Relaxed structures from a DFT study of Si on C's site near the interface of nitrided SiO2 on the polar faces of 4H-SiC

They can include metastable forms and reference structures, such as a clean host or a free molecule. Learned potentials proposed many of the starting structures, and made any amorphous part.

A periodic cell (C165H6N26O124Si245, charge +1, net moment 1 μB), relaxed in HSE06:
566
Lattice="10.6704 11.089 0 -11.524 11.089 0 -0.4669 -0.38 26.8402" pbc="T T T"
C -3.53 11.783 0.549
C 7.564 11.798 0.552
C 3.293 7.288 0.696
C 0.21 7.939 0.687
C -9.497 13.147 0.72
C 1.614 13.143 0.715
C -5.181 17.604 0.727
C 2.862 18.379 0.7
C -0.222 19.033 0.683
C -0.968 2.942 0.813
C -4.759 6.516 0.762
C -1.368 14.002 0.767
C 1.21 5.057 0.877
N -2.72 8.783 0.907
N 8.383 8.812 0.857
N -5.69 9.564 0.89
N 5.411 9.565 0.886
N -0.543 10.958 0.908
N 10.548 10.978 0.909
N -6.518 12.461 0.942
N 4.586 12.463 0.945
C 0.792 16.145 0.877
N -1.85 5.823 1.028
N -8.646 10.248 0.962
N 2.458 10.243 0.959
N -4.428 14.685 0.951
N 6.67 14.699 0.991
N -7.35 15.363 0.951
N 3.77 15.371 0.994
N -2.268 16.908 0.99
Si -6.07 7.852 1.298
Si 5.032 7.853 1.288
Si 1.996 8.545 1.34
Si -1.045 9.278 1.305
Si -3.991 10.003 1.266
Si 7.109 10.02 1.254
Si -1.783 12.209 1.301
Si 9.304 12.229 1.318
Si -3.462 18.191 1.343
Si 1.566 19.638 1.341
Si -1.473 20.388 1.292
Si 0.764 3.33 1.436
Si -2.321 4.137 1.447
Si 2.94 5.513 1.427
Si -3.051 7.074 1.418
Si -6.958 10.754 1.379
Si 4.145 10.756 1.378
Si -9.946 11.415 1.368
Si 1.159 11.406 1.364
Si -4.841 12.982 1.35
Si 6.259 12.994 1.363
Si -7.772 13.671 1.365
Si 3.339 13.675 1.374
Si 0.35 14.411 1.418
Si -2.724 15.198 1.362
Si -5.701 15.853 1.381
Si 2.523 16.605 1.437
Si -0.162 6.246 1.478
Si 5.418 15.868 1.451
Si -0.585 17.336 1.468
C -6.105 7.772 3.211
C 5.002 7.769 3.211
C 1.997 8.492 3.238
C -0.966 9.231 3.217
C -3.967 10.026 3.196
C 7.135 10.038 3.186
C -1.831 12.21 3.21
C 9.258 12.228 3.222
C -2.654 15.135 3.217
C -5.696 15.901 3.242
C -3.528 18.187 3.206
C 1.563 19.585 3.239
C -1.395 20.337 3.208
C 0.745 3.333 3.303
C -2.266 4.089 3.313
C 2.883 5.559 3.299
C -0.119 6.285 3.329
C -3.119 7.056 3.291
C -6.956 10.731 3.264
C 4.147 10.73 3.264
C -9.947 11.471 3.257
C 1.158 11.461 3.256
C -4.812 12.943 3.251
C 6.287 12.949 3.253
C -7.816 13.678 3.262
C 3.291 13.676 3.269
C 0.328 14.413 3.29
C 5.429 15.919 3.315
C 2.455 16.652 3.305
C -0.551 17.375 3.327
Si -3.943 16.415 3.634
Si 6.708 8.31 3.85
Si -2.255 10.474 3.844
Si 8.841 10.496 3.848
Si 0.299 1.607 3.892
Si 2.45 3.826 3.917
Si -0.551 4.56 3.93
Si -3.541 5.329 3.931
Si 4.584 6.055 3.897
Si 1.589 6.783 3.912
Si -1.408 7.533 3.912
Si -4.4 8.295 3.868
Si -7.389 9.003 3.872
Si 3.713 9.003 3.871
Si 0.726 9.732 3.877
Si -5.248 11.223 3.885
Si 5.853 11.236 3.883
Si -8.241 11.956 3.897
Si 2.865 11.955 3.898
Si -0.12 12.684 3.88
Si -3.107 13.427 3.865
Si 7.981 13.445 3.898
Si -6.106 14.172 3.891
Si 5.003 14.181 3.905
Si 2.034 14.915 3.912
Si -0.969 15.638 3.897
Si 4.157 17.153 3.914
Si 1.164 17.875 3.913
Si -1.831 18.643 3.896
Si 0.297 20.834 3.876
C 0.298 1.61 5.785
C 2.438 3.829 5.803
C -0.553 4.568 5.809
C -3.543 5.326 5.81
C 4.542 6.065 5.796
C 1.572 6.793 5.803
C -1.414 7.53 5.797
C -4.406 8.278 5.775
C 6.684 8.352 5.77
C -7.388 8.999 5.778
C 3.713 9.001 5.779
C 0.729 9.73 5.776
C -2.257 10.45 5.753
C 8.839 10.496 5.759
C -5.251 11.215 5.786
C 5.842 11.254 5.785
C -8.25 11.943 5.791
C 2.865 11.96 5.792
C -0.122 12.686 5.778
C -3.102 13.373 5.773
C 7.984 13.447 5.791
C -6.15 14.117 5.79
C 5.006 14.191 5.793
C 2.036 14.921 5.797
C -0.939 15.647 5.791
Si -3.989 16.445 5.804
C 4.152 17.154 5.799
C 1.16 17.879 5.803
C -1.784 18.691 5.791
C 0.315 20.841 5.775
Si 0.725 3.335 6.415
Si -2.268 4.088 6.411
Si 2.836 5.562 6.425
Si -0.139 6.301 6.415
Si -3.123 7.048 6.422
Si -6.105 7.783 6.421
Si 4.998 7.787 6.425
Si 2.009 8.51 6.426
Si -0.974 9.24 6.414
Si -3.971 9.987 6.408
Si 7.124 10.053 6.413
Si -6.962 10.721 6.415
Si 4.143 10.73 6.416
Si 1.163 11.448 6.4
Si -9.947 11.461 6.404
Si -1.812 12.14 6.395
Si 9.262 12.212 6.4
Si -4.832 12.926 6.422
Si 6.279 12.966 6.421
Si -7.841 13.65 6.419
Si 3.312 13.684 6.414
Si 0.352 14.4 6.41
Si 5.423 15.918 6.425
Si 2.453 16.654 6.417
Si -0.551 17.408 6.414
Si 1.581 19.605 6.425
Si -1.375 20.394 6.417
Si -2.488 14.944 6.506
Si -5.92 15.797 6.549
Si -3.468 18.403 6.534
C -1.409 1.111 8.279
C 0.731 3.339 8.296
C -2.274 4.093 8.283
C -5.253 4.826 8.312
C 2.869 5.561 8.304
C -0.139 6.31 8.29
C -3.12 7.047 8.313
C -6.108 7.779 8.311
C 4.993 7.779 8.314
C -9.095 8.513 8.322
C 2.006 8.51 8.323
C -0.978 9.257 8.306
C -3.972 9.993 8.301
C 7.127 10.01 8.31
C -6.962 10.726 8.312
C 4.14 10.728 8.312
C -9.943 11.456 8.284
C 1.158 11.451 8.279
C -1.833 12.185 8.274
C -4.822 12.948 8.308
C 6.277 12.96 8.309
C -7.803 13.689 8.3
C 3.307 13.693 8.29
C 0.311 14.423 8.29
C -2.692 15.168 8.322
C 2.449 16.652 8.294
C -0.563 17.402 8.287
C -1.403 20.364 8.315
C -5.723 15.895 8.393
C -3.532 18.187 8.391
Si -1.01 2.844 8.871
Si -3.969 3.6 8.94
Si 1.152 5.098 8.898
Si -1.834 5.807 8.936
Si -4.828 6.549 8.946
Si -2.687 8.77 8.941
Si -5.68 9.494 8.948
Si -11.64 10.996 8.946
Si -0.538 10.973 8.94
Si -3.541 11.711 8.938
Si 7.557 11.733 8.943
Si -6.537 12.451 8.946
Si 4.572 12.457 8.942
Si -9.5 13.165 8.898
Si 1.617 13.161 8.89
Si -1.406 13.898 8.898
Si 3.717 15.418 8.95
Si 0.739 16.189 8.891
Si 4.102 4.316 9.005
Si 6.264 6.557 8.965
Si -7.811 7.281 8.958
Si 3.284 7.279 8.964
Si 0.291 8.019 8.955
Si 8.42 8.816 8.993
Si 5.421 9.501 8.953
Si -8.671 10.237 8.958
Si 2.432 10.233 8.957
Si -4.41 14.666 8.96
Si -2.248 16.913 8.951
Si -0.136 19.121 8.957
C -1.016 2.84 10.717
C 1.619 13.157 10.746
C -1.436 13.921 10.731
C 0.736 16.2 10.748
C -3.962 3.603 10.831
C 1.159 5.111 10.756
C -1.829 5.804 10.835
C -4.826 6.548 10.838
C -2.685 8.782 10.831
C -5.687 9.486 10.845
C -11.634 10.999 10.847
C -0.536 10.992 10.839
C -3.538 11.724 10.831
C 7.559 11.731 10.836
C -6.536 12.458 10.838
C 4.564 12.457 10.833
C -9.483 13.157 10.755
C -4.388 14.686 10.842
C -2.254 16.892 10.842
C -7.821 7.272 10.861
C 3.278 7.27 10.868
C 0.277 8.019 10.86
C 8.416 8.802 10.867
C 5.414 9.486 10.851
C -8.678 10.232 10.867
C 2.422 10.23 10.865
C -7.396 15.415 10.892
C 3.718 15.42 10.855
C -5.252 17.637 10.853
C -0.153 19.111 10.863
Si 0.727 3.338 11.15
Si 0.313 14.427 11.148
Si -1.391 1.151 11.444
Si -2.235 4.068 11.441
Si -3.111 7.051 11.435
Si -1.817 12.226 11.445
Si -4.829 12.96 11.448
Si 6.27 12.97 11.444
Si -2.66 15.156 11.45
Si -3.535 18.147 11.447
Si -5.235 4.826 11.48
Si 2.832 5.545 11.51
Si -0.127 6.279 11.494
Si -6.115 7.753 11.493
Si 4.981 7.756 11.504
Si -9.115 8.498 11.489
Si 1.981 8.497 11.489
Si -0.982 9.28 11.477
Si -3.982 10 11.454
Si 7.114 10.014 11.471
Si -6.961 10.727 11.465
Si 4.138 10.73 11.464
Si -9.937 11.487 11.512
Si 1.162 11.485 11.506
Si -7.83 13.686 11.481
Si 3.278 13.693 11.463
Si -5.666 15.913 11.493
Si 2.417 16.633 11.491
Si -0.548 17.369 11.497
Si -1.403 20.381 11.494
C 0.731 3.332 12.872
C 0.304 14.421 12.869
C -1.374 1.177 13.338
C -3.102 7.063 13.296
C -3.992 10.012 13.337
C -1.8 12.261 13.336
C -4.844 12.976 13.312
C 6.252 12.98 13.309
C -3.527 18.153 13.306
C -2.198 4.054 13.355
C -5.195 4.836 13.391
C 2.817 5.507 13.439
C -0.133 6.255 13.443
C -6.133 7.724 13.411
C 4.964 7.725 13.421
C -9.133 8.487 13.37
C 1.962 8.488 13.371
C -0.99 9.316 13.382
C 7.103 10.018 13.35
C -6.964 10.714 13.352
C 4.133 10.716 13.351
C -7.841 13.702 13.382
C 3.258 13.705 13.367
C -2.623 15.141 13.359
C -5.621 15.923 13.401
C 2.394 16.593 13.425
C -0.557 17.344 13.444
C -1.412 20.409 13.396
C -9.935 11.509 13.496
C 1.161 11.509 13.488
Si 0.354 1.844 13.896
Si -2.696 2.363 13.926
Si 2.204 3.739 13.892
Si -0.378 4.386 13.898
Si -3.436 5.337 13.921
Si -7.417 8.984 13.927
Si 3.677 8.988 13.931
Si -2.3 10.555 13.944
Si -5.273 11.252 13.947
Si 5.822 11.259 13.95
Si -0.071 12.931 13.891
Si -3.121 13.448 13.927
Si 1.783 14.828 13.883
Si -0.802 15.474 13.899
Si -3.861 16.425 13.929
Si -1.425 7.587 13.956
Si -4.402 8.266 13.966
Si 6.695 8.27 13.976
Si 8.798 10.562 13.952
Si -8.193 11.978 14.012
Si 2.904 11.983 14.003
Si -6.107 14.218 13.997
Si 4.991 14.222 13.99
Si -1.848 18.677 13.963
Si -6.549 5.964 14.054
Si 4.546 5.964 14.064
Si 1.56 6.739 14.089
Si -10.379 9.746 14.074
Si 0.712 9.747 14.066
Si 1.138 17.825 14.083
C 0.727 3.303 15.185
C 0.306 14.389 15.179
H -4.39 8.264 15.445
O -3.14 5.463 15.531
H 6.71 8.264 15.455
O -7.612 8.941 15.547
O -3.558 16.547 15.537
O -2.715 2.199 15.563
O 3.475 8.95 15.55
O -2.553 10.741 15.574
O 8.543 10.75 15.582
O -7.885 12.058 15.632
O 3.208 12.068 15.624
O -3.137 13.28 15.563
O 4.547 5.674 15.7
N -1.597 7.786 15.665
N -5.227 11.504 15.686
N 5.866 11.512 15.688
N 4.94 14.201 15.748
O 4.119 16.767 15.692
N -2.016 18.871 15.672
N 0.727 9.436 15.808
N -6.151 14.195 15.755
N 0.314 20.517 15.814
N 1.627 6.808 15.863
N 1.207 17.887 15.858
Si -3.606 11.846 16.19
Si 7.487 11.854 16.192
H 0.709 3.274 16.272
Si -8.964 8.438 16.288
Si 2.121 8.451 16.29
Si -6.469 12.557 16.294
Si 4.622 12.565 16.29
H 0.292 14.36 16.267
Si -2.11 6.33 16.428
Si -2.526 17.413 16.433
O -0.738 5.456 16.691
Si -0.626 8.785 16.693
Si -6.509 15.586 16.74
Si 4.583 15.591 16.733
O -1.155 16.537 16.69
Si -1.039 19.867 16.699
Si 0.605 6.269 17.177
Si 0.19 17.348 17.176
O -4.972 5.18 17.704
O -2.876 6.777 17.746
O 0.023 7.695 17.717
O -5.394 16.268 17.708
O -0.393 18.773 17.719
O -8.509 8.429 17.813
O 2.572 8.459 17.816
O -1.326 9.705 17.821
O -3.614 11.957 17.766
O 7.478 11.966 17.769
O -7.595 15.021 17.843
O 3.497 15.027 17.838
O -3.29 17.856 17.753
O -1.732 20.791 17.826
O -6.62 12.606 17.907
O 4.471 12.614 17.903
Si -4.218 6.348 18.523
Si -4.637 17.435 18.526
O 1.153 5.667 18.601
O 0.737 16.747 18.601
O -5.137 7.67 18.698
O 5.976 7.673 18.698
O 0.274 0.671 18.838
O -0.128 11.742 18.817
Si -7.526 13.674 18.756
Si 3.572 13.684 18.756
O -9.008 13.077 18.958
O 2.092 13.085 18.973
Si -1.076 10.482 19.211
Si -1.508 21.569 19.22
Si -8.634 8.859 19.348
O -5.056 10.33 19.315
O 6.024 10.338 19.313
Si -3.898 11.468 19.269
Si 7.192 11.467 19.268
Si 2.469 8.863 19.36
O -9.039 10.421 19.364
O 2.089 10.431 19.408
Si -9.804 11.834 19.568
Si 1.301 11.836 19.577
Si -5.564 8.836 19.738
Si 5.54 8.836 19.738
O 8.568 10.826 19.769
O -2.511 10.856 19.776
O -3.651 5.804 19.925
O -4.073 16.889 19.929
Si 0.681 6.382 20.021
O -7.154 8.787 19.976
O 3.951 8.761 19.977
Si 0.263 17.463 20.021
O -0.954 6.213 20.119
O 1.431 7.84 20.083
O -4.116 12.811 20.134
O 6.993 12.809 20.139
O -1.371 17.285 20.116
O 1.003 18.926 20.08
O -6.902 13.874 20.222
O 4.204 13.887 20.219
O -0.372 9.824 20.554
O -0.804 20.919 20.566
Si -2.287 5.509 20.745
Si -2.708 16.59 20.745
O -2.165 3.882 20.848
O -2.597 14.963 20.855
O -4.895 8.452 21.148
O 6.224 8.464 21.144
O -10.094 11.962 21.169
O 0.976 11.972 21.171
Si -3.172 2.703 21.332
Si -3.607 13.784 21.333
O 1.189 5.665 21.387
O 0.776 16.754 21.39
Si -6.395 13.69 21.74
Si 4.712 13.704 21.738
Si -10.882 10.692 21.83
Si 0.209 10.685 21.824
O -4.976 14.458 21.895
O 6.13 14.472 21.889
O -3.491 10.408 22.148
O -2.526 6.109 22.217
O 7.632 10.414 22.162
O -6.086 12.153 22.167
O 5.022 12.167 22.166
O -2.939 17.2 22.213
O -2.448 1.837 22.497
Si -4.487 9.199 22.501
Si 6.63 9.206 22.501
O -2.877 12.911 22.489
O -0.558 0.07 22.779
O -9.833 9.924 22.799
O 1.267 9.924 22.789
O -0.999 11.127 22.774
O -7.534 14.196 22.75
O 3.576 14.215 22.75
Si 1.291 5.773 22.989
Si -2.555 11.405 22.991
Si 8.555 11.424 23.003
Si 0.877 16.865 22.993
O -5.763 9.811 23.272
O 5.351 9.819 23.265
O -3.748 8.149 23.432
O 7.36 8.149 23.433
O 1.837 4.361 23.519
Si -3.36 6.599 23.487
O 2.336 6.91 23.452
Si -6.235 11.322 23.546
Si 4.871 11.327 23.539
O 1.42 15.455 23.531
Si -3.782 17.685 23.478
O 1.924 18.002 23.456
O -4.693 5.704 23.684
O -0.092 6.108 23.745
O -5.121 16.793 23.655
O -0.509 17.203 23.743
O -7.792 11.299 23.89
O 3.312 11.296 23.869
Si 3.185 3.657 24.023
Si 2.773 14.753 24.029
Si 2.045 10.355 24.147
Si -9.061 10.359 24.161
O -2.908 11.089 24.558
O 8.198 11.113 24.569
O -6.51 7.32 24.697
O 4.583 7.317 24.664
O 4.197 4.683 24.759
Si -5.8 5.868 24.836
Si 5.29 5.865 24.8
O -2.451 6.536 24.803
Si -8.106 7.523 24.796
Si 2.989 7.521 24.785
O -5.38 11.959 24.788
O 5.718 11.961 24.789
O 3.775 15.776 24.78
O -2.88 17.602 24.799
O 2.56 9.05 24.921
O -8.545 9.051 24.932
Si -0.968 6.048 25.101
O -10.011 11.227 25.131
O 1.105 11.22 25.128
O -8.88 13.632 25.065
O 2.243 13.627 25.065
Si -1.39 17.127 25.094
O -0.051 2.168 25.225
O -0.445 13.248 25.184
O -3.23 13.441 25.341
O -2.822 2.371 25.364
O -1.117 4.474 25.487
Si -3.914 11.947 25.505
Si 7.18 11.961 25.514
O -1.527 15.546 25.466
Si 1.427 1.658 25.68
Si 1.024 12.741 25.671
Si -1.361 2.915 25.834
Si -1.759 13.98 25.794
O 2.553 6.714 26.134
O -0.29 7.135 26.137
O 2.115 17.803 26.139
O -0.723 18.219 26.135
O -4.987 5.873 26.225
O -5.417 16.964 26.188
H 0.78 4.68 26.628
H 0.366 15.777 26.628
